Simulation summary

| compound | symmetry | functional | remark | formation energy [eV per atom] |
|---|---|---|---|---|
| Ca2Hf3O8 | C2/m, No. 12 | r²SCAN+D3(BJ) | doubtful: it includes the strain energy of another functional's geometry | -3.66 |
| In2AlNAs2 | P3m1, No. 156 | DFT (LDA) | doubtful: it includes the strain energy of another functional's geometry | -0.11 |
| Li3NbSe3Te | R3m, No. 160 | DFT-PBEsol | - | -0.87 |
| Ba2SrZr3O9 | P3m1, No. 156 | MACE-MPA-0 (machine-learned potential) | - | -3.37 |
| RbKNaAs | P6_3mc, No. 186 | rSCAN | - | -0.45 |
| CaMgAu2Al | I-4m2, No. 119 | DFT-r2SCAN | - | -0.66 |
| magnesium tin nitride | Cm, No. 8 | vdW-DF2 | - | -0.38 |
| VNbN2 | Pmm2, No. 25 | RPA@r²SCAN | - | -1.15 |